{"compound": "zircon (ZrSiO4)", "system": "P-on-Si substitution complexed with an O monovacancy, most stable configuration of each charge state", "method": "r2SCAN meta-GGA", "remark": "not checked against measurements", "trap level E_t − E_v (+1/0) [eV]": 4.54, "pressure coefficient of ε(+1/0) − E_V [meV/GPa]": 19, "pressure coefficient of the depth of the (+1/0) charge transition level below the conduction band edge [meV/GPa]": 9}
{"compound": "MgAl2O4 spinel", "space_group": "Fd-3m", "system": "interstitial Zn", "method": "G0W0@r2SCAN + r2SCAN relaxation energies", "remark": "a lower state may be missing; a charge may not be stable; the host's gap may be too narrow; not converged with the cell's size; not checked against measurements", "trap level E_t − E_v (0/−2) [eV]": 7.93}
{"compound": "zinc-blende Si0.5Ge0.5", "system": "Ge monovacancy complexed with interstitial O, ordered alloy, total magnetic moment 1 μB for q = -1 and 0 μB for q = -2", "method": "HSE06 hybrid DFT", "remark": "the same atoms are lower as another defect", "trap level E_t − E_v (−1/−2) [eV]": 0.82, "trap depth E_c − E_t (−1/−2) [eV]": 0.27}
{"compound": "Ni-adatom defect on free-standing monolayer GeSe in the puckered phase", "method": "r2SCAN+rVV10 + SOC", "remark": "an unsure charge correction; such values missed their lab check", "trap level E_t − E_v (−1/−2) [eV]": 1.41, "trap depth E_c − E_t (−1/−2) [eV]": 0.16, "vacuum-referenced (-1/-2) charge transition level [eV]": -3.56}
{"compound": "BiSbTe3", "space_group": "P2/m", "system": "Cd-on-Bi substitution, chemically ordered alloy", "method": "r2SCAN+rVV10 with HSE06 band edges + a hydrogenic model with r2SCAN's band mass", "remark": "an unsure finite-size correction; spin-orbit coupling matters here, and is left out; this method missed its lab check", "trap level E_t − E_v (0/−1) [eV]": 0.00, "trap depth E_c − E_t (0/−1) [eV]": 0.60}
{"compound": "cristobalite-like GeSe2", "space_group": "I-42d", "system": "Ru-on-Ge substitution", "method": "r2SCAN+rVV10 with HSE06 band edges", "remark": "less sure for a partly filled d or f shell; a lower state may be missing", "trap level E_t − E_v (0/−1) [eV]": 1.51, "trap depth E_c − E_t (0/−1) [eV]": 0.86}
{"compound": "InGaZnO4", "space_group": "P2/m", "system": "Hf on In's site next to a vacancy of Ga, with its cations ordered, on the In site with 6 O neighbours at a mean 2.19 Å, net spin 2 μB at charge 0 and 1 μB at charge -1", "method": "HSE06 hybrid DFT", "remark": "one charge is never the lowest (negative U)", "trap level E_t − E_v (0/−1) [eV]": 1.11, "trap depth E_c − E_t (0/−1) [eV]": 1.91}
{"compound": "diamond cubic Si", "space_group": "Fd-3m", "system": "Au on Si's site next to Bi on Si's site, net spin 0 μB at charge 0 and 1 μB at charge -1", "method": "DD-r2SCAN", "remark": "the spin is unsure", "trap level E_t − E_v (0/−1) [eV]": 0.69, "trap depth E_c − E_t (0/−1) [eV]": 0.46}
{"compound": "Ga adatom on free-standing monolayer 2H-WS2", "method": "r2SCAN+rVV10", "remark": "a shallow level, mostly set by the cell's size; depends on the cell's size; such values missed their lab check", "trap level E_t − E_v (+1/0) [eV]": 1.53, "trap depth E_c − E_t (+1/0) [eV]": 0.44, "vacuum-referenced (+1/0) charge transition level [eV]": -4.42}
{"compound": "F substitutional at the Te site of freestanding single-layer 2H-MoTe2", "method": "r2SCAN+rVV10 + SOC", "remark": "such values missed their lab check", "trap level E_t − E_v (−1/−2) [eV]": 1.61, "trap depth E_c − E_t (−1/−2) [eV]": -0.57, "vacuum-referenced (-1/-2) charge transition level [eV]": -3.33}
{"compound": "YAG (Y3Al5O12)", "system": "Cr-on-Y substitution", "method": "DD-RSH-CAM", "remark": "less sure for a partly filled d or f shell; the host's gap may be too wide; this method missed its lab check", "trap level E_t − E_v (+2/0) [eV]": 1.65, "trap depth E_c − E_t (+2/0) [eV]": 6.43, "trap level E_t − E_v (0/−1) [eV]": 4.73, "trap depth E_c − E_t (0/−1) [eV]": 3.35}
{"compound": "ordered Mg0.5Zn0.5O", "space_group": "Pmc21", "system": "Ce-on-Mg substitution, chemically ordered alloy", "method": "HSE06 hybrid DFT", "remark": "less sure for a partly filled d or f shell; the host's gap may be too narrow; not checked against measurements", "trap level E_t − E_v (+2/+1) [eV]": 1.83, "trap depth E_c − E_t (+2/+1) [eV]": 2.04}
{"compound": "BN", "space_group": "F-43m", "system": "C-on-N substitution, spin-polarized, total moment 0 μB at charge state +1 and 1 μB at charge state 0", "method": "HISS", "remark": "this method missed its lab check", "trap level E_t − E_v (+1/0) [eV]": 0.65, "trap depth E_c − E_t (+1/0) [eV]": 6.00}
{"compound": "4H-SiC", "space_group": "P63mc", "system": "As on Si's site next to vanadium (V, which isn't a vacancy) on Si's site, in its lowest form at each charge", "method": "HSE06 hybrid DFT", "remark": "not checked against measurements", "trap level E_t − E_v (+1/0) [eV]": 1.56, "pressure coefficient of ε(+1/0) − E_V [meV/GPa]": 14, "pressure coefficient of the depth of the (+1/0) charge transition level below the conduction band edge [meV/GPa]": -12}
{"compound": "rutile GeO2", "system": "Ge monovacancy, spin-polarized, total moment 2 μB at charge state 0 and 1 μB at charge state -1", "method": "DD-r2SCAN", "remark": "the same atoms are lower as another defect", "trap level E_t − E_v (0/−1) [eV]": 2.30, "trap depth E_c − E_t (0/−1) [eV]": 2.70}
{"compound": "HfZrO4", "space_group": "Pc", "system": "Sr on Hf's site next to W on Hf's site, an ordered alloy, in its lowest form at each charge", "method": "DD-r2SCAN", "remark": "not checked against measurements", "trap level E_t − E_v (0/−1) [eV]": 3.72, "pressure coefficient of ε(0/-1) − E_V [meV/GPa]": 8, "pressure coefficient of the depth of the (0/-1) charge transition level below the conduction band edge [meV/GPa]": 6}
{"compound": "rutile SnO2", "space_group": "P42/mnm", "system": "Ga-on-Sn substitution complexed with a Sb-on-Sn substitution, most stable configuration of each charge state", "method": "HSEsol", "remark": "not checked against measurements", "trap level E_t − E_v (+1/0) [eV]": 0.29, "pressure coefficient of ε(+1/0) − E_V [meV/GPa]": -6, "pressure coefficient of the depth of the (+1/0) charge transition level below the conduction band edge [meV/GPa]": 60}
{"compound": "cubic diamond (C)", "system": "substitutional Li atom, spin-polarized, total moment 1 μB at charge state -2 and 0 μB at charge state -3", "method": "HSE06 hybrid DFT", "remark": "an unsure charge correction", "trap level E_t − E_v (−2/−3) [eV]": 4.31, "trap depth E_c − E_t (−2/−3) [eV]": 0.99}
{"compound": "wurtzite GaN", "space_group": "P63mc", "system": "Ca on Ga's site next to F on N's site, in its lowest form at each charge", "method": "r2SCAN meta-GGA", "remark": "one charge would lose its carrier to a band; not checked against measurements", "trap level E_t − E_v (+1/−1) [eV]": 2.52, "pressure coefficient of ε(+1/-1) − E_V [meV/GPa]": 1, "pressure coefficient of the depth of the (+1/-1) charge transition level below the conduction band edge [meV/GPa]": 35}
{"compound": "zinc-blende ZnS", "space_group": "F-43m", "system": "interstitial As", "method": "G0W0@r2SCAN + r2SCAN relaxation energies", "remark": "a lower state may be missing; an unsure finite-size correction; may be too deep; a charge may not be stable; the host's gap may be too narrow; the guest may have taken a host atom's site; not converged with the cell's size; not checked against measurements", "trap level E_t − E_v (+3/+2) [eV]": 0.88}
{"compound": "wurtzite ZnO", "space_group": "P63mc", "system": "Se on O's site, in its lowest form at each charge", "method": "DD-r2SCAN", "remark": "not checked against measurements", "trap level E_t − E_v (+1/0) [eV]": 0.69, "pressure coefficient of ε(+1/0) − E_V [meV/GPa]": -9, "pressure coefficient of the depth of the (+1/0) charge transition level below the conduction band edge [meV/GPa]": 25}
{"compound": "an extra Rh atom in amorphous SiO2 of ordinary density, built by bond switching", "system": "mean over cells' lowest sites", "method": "r2SCAN+rVV10 on r2SCAN geometries", "remark": "not checked against measurements; the glass is a bond-switching model; inside a band", "trap level E_t − E_v (+3/+2) [eV]": -1.57}
{"compound": "zinc-blende CdS", "system": "Re-on-Cd substitution", "method": "G0W0@r2SCAN + r2SCAN relaxation energies", "remark": "spin-orbit coupling matters here, and is left out; less sure for a partly filled d or f shell; not converged with the cell's size; not checked against measurements", "trap level E_t − E_v (+2/+1) [eV]": 1.34}
{"compound": "excess Co atom in non-crystalline Si4O5N2", "system": "cell average, taking the minimum-energy configuration from each cell", "method": "HSE06 on r2SCAN geometries", "remark": "not checked against measurements; a learned potential made the glass; charge or spin leaves the guest in some cells; an electronic state is unsure", "trap level E_t − E_v (+1/0) [eV]": 3.04, "trap level E_t − E_v (0/−1) [eV]": 3.90}
{"compound": "MgO", "space_group": "Fm-3m", "system": "Pd on Mg's site, net spin 2 μB at charge 0 and 1 μB at charge -1", "method": "HSE06 hybrid DFT", "trap level E_t − E_v (0/−1) [eV]": 4.25, "trap depth E_c − E_t (0/−1) [eV]": 2.29}
{"compound": "α-Al2O3", "system": "La-on-Al substitution complexed with an O monovacancy, spin-polarized, total moment 0 μB at charge state 0 and 1 μB at charge state -1", "method": "HISS", "remark": "this method missed its lab check", "trap level E_t − E_v (0/−1) [eV]": 7.69, "trap depth E_c − E_t (0/−1) [eV]": 1.75}
{"compound": "corundum-type Ga2O3", "system": "interstitial Pd", "method": "HSE06 hybrid DFT", "remark": "a lower state may be missing; less sure for a partly filled d or f shell; the host's gap may be too narrow; the guest may have taken a host atom's site; this method missed its lab check", "trap level E_t − E_v (+4/+3) [eV]": 1.62, "trap depth E_c − E_t (+4/+3) [eV]": 3.02}
{"compound": "α-Si3N4", "space_group": "P31c", "system": "Mg-on-Si substitution, substitutional on Wyckoff letter c (multiplicity 6), nitrogen coordination number 4, mean neighbour distance 1.73 Å", "method": "HSE06 hybrid DFT", "remark": "the host's gap may be too narrow", "trap level E_t − E_v (0/−1) [eV]": 0.71, "trap depth E_c − E_t (0/−1) [eV]": 5.42}
{"compound": "excess Fe atom in non-crystalline HfO2", "system": "cell average, taking the minimum-energy configuration from each cell", "method": "PBEsol on r2SCAN geometries", "remark": "not checked against measurements; a learned potential made the glass; charge or spin leaves the guest in some cells; this method may prefer other sites", "trap level E_t − E_v (0/−1) [eV]": 3.40}
{"compound": "cubic Sc2O3", "system": "Se-on-O substitution", "method": "G0W0@r2SCAN + r2SCAN relaxation energies", "remark": "an unsure finite-size correction; the host's gap may be too narrow; not converged with the cell's size; not checked against measurements", "trap level E_t − E_v (+6/+4) [eV]": 0.66, "trap level E_t − E_v (+4/+2) [eV]": 1.63}
{"compound": "InAlP2", "space_group": "P-4m2", "system": "interstitial As", "method": "HSE06 hybrid DFT", "remark": "a lower state may be missing; a charge may not be stable; this method missed its lab check", "trap level E_t − E_v (+3/+1) [eV]": 0.03, "trap depth E_c − E_t (+3/+1) [eV]": 2.24}
{"compound": "ordered ZnSe0.25S0.75", "space_group": "P-43m", "system": "Ti-on-Zn substitution, chemically ordered alloy", "method": "HSE06 hybrid DFT", "remark": "less sure for a partly filled d or f shell; the host's gap may be too narrow; this method missed its lab check", "trap level E_t − E_v (+2/+1) [eV]": 0.53, "trap depth E_c − E_t (+2/+1) [eV]": 2.50, "trap level E_t − E_v (+1/0) [eV]": 1.73, "trap depth E_c − E_t (+1/0) [eV]": 1.31}